Simulation summary

Hf5NbN6 (R32), neutral Hf-on-Nb antisite, 48-atom cell by rev-vdW-DF2 → mean density of states in a window of roughly ±0.4 eV centred on EF 0.274 states/eV per atom